With transition-state theory on optB88-vdW//r2SCAN+rVV10 (no better than guessing on published processes), we obtain for the initial uptake of tetrakis(dimethylamido)hafnium after the inhibitor CF3COOH (100 Pa; a layer with a one-molecule gap in each cell wherever it stays) on bare W(110) versus amorphous Si<sub>3</sub>N<sub>4</sub> with 4.3 NH<sub>2</sub> and 4.3 NH per nm² (under 10 Pa of precursor) (remark: r2SCAN+rVV10 missed its lab check on sticking probabilities; first steps on ideal surfaces, not a film's selectivity; one patch of a glass that a learned potential made; the slab has a lower form; this approach missed its lab check on selectivity; uptake on Si3N4 is rough; uptake on W(110) is rough) a log10 uptake rate on W(110) minus log10 uptake rate on Si<sub>3</sub>N<sub>4</sub> at 150 °C of 6.9, a log10 uptake rate on W(110) minus log10 uptake rate on Si<sub>3</sub>N<sub>4</sub> at 250 °C of 7.5 and a log10 uptake rate on W(110) minus log10 uptake rate on Si<sub>3</sub>N<sub>4</sub> at 350 °C of 7.8.